Simulation summary

Compound & Space group & Case & Theory & Near-Fermi-level density of states (DOS, window half-width ≈ 0.4 eV) [states/eV per atom] \\
\hline
AlFe5Ti6 & Immm & 12 GPa & DFT-LDA & 0.830 \\